Computed values

Ba2CaF6 [Immm, No. 71] by r2SCAN+D3(BJ)-ATM => static dielectric constant 8.5
Au2HgGeS2Se2 [C2, No. 5] by PET-OMat-S+D3(BJ) (machine-learned potential) => E_form -0.14 eV per atom
Mg2InSc3Cu6 [Immm, No. 71] by MS-PBEl (remark: doubtful: it includes the strain energy of another functional's geometry) => E_form -0.27 eV per atom
δ′-dititanium nitride [I4_1/amd, No. 141], -3% (100) biaxial strain by SOGGA11 => density of states N(E) averaged over approximately EF ± 0.2 eV 0.473 states/eV per atom, energy difference ΔE with respect to the unstrained lattice 28.07 meV per atom, direction-averaged in-plane stress σip (positive for tension) -11.58 GPa
Ca3PbS4 [P4/mmm, No. 123] by PBEsol => E_form -1.79 eV per atom
BeCuP [R-3m] by r2SCAN => a 3.759 Å, cell parameter along the c axis 18.40 Å, mass density 4.580 g cm⁻³, average nearest-neighbor distance ⟨dNN⟩ 2.261 Å
WMo2O8 [P-3m1], -3% biaxial strain in the (0001) plane by vdW-DF-cx => V/N 14.9 Å³/atom
KZrPO5 [C2/c, No. 15] by r2SCAN => static dielectric constant 22.5
K2AlTlI6 [R3, No. 146] by PBEsol => V/N 41.0 Å³/atom
B2 MnRh by r2SCAN (remark: without LO-TO splitting) => ω_max(Γ) 233 1/cm
Ti3Ru4Cu [Pmmm, No. 47] by LAK (remark: doubtful: it includes the strain energy of another functional's geometry) => E_form -0.55 eV per atom
GaInPSb [I212121] by M05-2X => theoretical minimum direct energy gap 2.497 eV
MoCu2Au2 [P-3m1, No. 164] by r2SCAN => minimum optical phonon frequency ω_min at the Γ point (imaginary modes negative) 26.89 1/cm
Sc3PtIn2 [P4/mmm, No. 123] by MACE-MPA-0 (machine-learned potential) => E_form -0.71 eV per atom
Pt2AgCu5 [P4/mmm] by r2SCAN+SOC => density of states N(E) averaged over approximately EF ± 0.2 eV 0.387 states/eV per atom
MoPt2Ni [P4/mmm, No. 123] by r2SCAN+rVV10 => density of states N(E) averaged over approximately EF ± 0.2 eV 0.748 states/eV per atom, average Fermi velocity 3.426 10⁵ m/s, DOS spin polarization near EF 62.61 %, largest on-site spin moment 1.444 Bohr magnetons